First-principles data

| crystal | symmetry | theory | resistivity times mean free path along worst axis [×10⁻¹⁶ Ω m²] |
|---|---|---|---|
| Hf4AlSnN2 | P-6m2 | r2SCAN | 26.4 |
| BaAu5Sn2 | Immm | r2SCAN | 22.1 |